First-principles data

r2SCAN run on ordered Rb0.5K0.5CaSb in P4mm finished: mean electron mass = 0.69 electron masses
HSE06 run on YCr2GeSi in I4mm (remark: not the ground state) finished: net moment = 1.37 μB per atom
HSE12 run on Mo3Ir in Pm-3n finished: lowest optical phonon at the zone centre (negative if imaginary) = 72.62 cm⁻¹
PBEsol run on Cd4SrO5 in I4/m finished: bulk modulus = 129 GPa
HISS+SOC run on NiAuIn in Imma, +1% [010] uniaxial strain finished: density of states within about 0.2 eV of the Fermi level = 0.342 states/eV per atom, energy relative to the unstrained cell = 0.360 meV/atom, uniaxial stress, positive in tension = 0.749 GPa
MACE-MPA-0 (machine-learned potential) run on RuRhGaGe in F-43m finished: lowest optical phonon at the zone centre (negative if imaginary) = 160.2 cm⁻¹
PBEsol run on TaRhSn in F-43m finished: volume = 19.1 Å³ per atom
r2SCAN run on VSe2 in Pbca finished: net moment = 0.40 μB per atom
TASK run on Ba3ZrSnPbO9 in P3m1 (remark: doubtful) finished: hole mass (harmonic mean over directions) = 1.240 m_e
DD-r²SCANH run on ordered GeS0.5Te0.5 in Cm finished: theoretical smallest direct gap = 0.708 eV
HSE03 run on ordered Mg0.25Cd0.5Zn0.25Te in R3m (remark: without LO-TO splitting) finished: top optical phonon = 266 cm⁻¹
MACE-MPA-0 (machine-learned potential) run on Y3Au2Ga in P4/mmm, +1.5% [100] uniaxial strain (remark: without LO-TO splitting) finished: top optical phonon = 143 cm⁻¹